Crystal  Case  Method  Remark  Result
non-crystalline InGaZnO4 formed by cooling at 3 kelvin per picosecond  O atom (bonded to 1 In, 2 Ga and 1 Zn at 1.90 to 2.34 Å), defect-free, quenched sample 7  r2SCAN  such values missed their lab check; a learned potential made the glass  electric quadrupole coupling constant C_Q of the O-17 nucleus -0.82 MHz; electric-field-gradient (EFG) asymmetry η 0.43
amorphous In-Ga-Zn-O (In:Ga:Zn = 4:2:3)  O atom (bonded to 1 In and 3 Zn; to 1 In, 1 Ga and 2 Zn without the defect; 3.92 Å from the defect) at an O vacancy holding two H (charge +2; as one H on metal and a hydroxyl; the missing O was bonded to 1 In, 1 Ga and 2 Zn; nearest metals Ga at 1.8 Å, Zn at 2.1 Å, In at 2.5 Å, Zn at 2.9 Å and Zn at 3.5 Å)  LAK on r2SCAN geometries  such values missed their lab check; a learned potential made the glass; the sign means little, as η is near 1  electric quadrupole coupling constant C_Q of the O-17 nucleus -1.67 MHz
amorphous In-Ga-Zn-O (In:Ga:Zn = 1:1:4)  O atom (bonded to 1 Ga and 3 Zn; 3.26 Å from the defect) at an O vacancy (charge +2; the missing O was bonded to 1 In, 1 Ga and 1 Zn; nearest metals In at 2.3 Å, Zn at 2.5 Å, Ga at 2.7 Å, In at 3.4 Å and In at 3.5 Å)  HSE06 on r2SCAN geometries  such values missed their lab check; a learned potential made the glass  electric quadrupole coupling constant C_Q of the O-17 nucleus -2.39 MHz
amorphous In-Ga-Zn oxide (In:Ga:Zn = 2:1:2)  O atom (bonded to 2 In, 1 Ga and 1 Zn at 1.88 to 2.32 Å), defect-free, quenched sample 3  LAK on r2SCAN geometries  such values missed their lab check; a learned potential made the glass  electric quadrupole coupling constant C_Q of the O-17 nucleus 3.00 MHz
amorphous In-Ga-Zn-O (In:Ga:Zn = 1:2:1)  O atom (bonded to 1 In, 1 Ga and 1 Zn; 2.64 Å from the defect) at interstitial H (charge -1; as H on metal; nearest metals Ga at 1.7 Å, In at 2.1 Å, In at 2.4 Å, Zn at 2.8 Å and In at 3.0 Å)  r2SCAN  such values missed their lab check; a learned potential made the glass; usually not the lowest form at this charge; includes a lasting rearrangement of the glass  electric quadrupole coupling constant C_Q of the O-17 nucleus 4.30 MHz; electric-field-gradient (EFG) asymmetry η 0.29
amorphous In-Ga-Zn-O (In:Ga:Zn = 2:1:1)  O atom (bonded to 2 In and 2 Zn at 1.99 to 2.21 Å), defect-free, quenched sample 6  LAK on r2SCAN geometries  such values missed their lab check; a learned potential made the glass  electric quadrupole coupling constant C_Q of the O-17 nucleus 4.23 MHz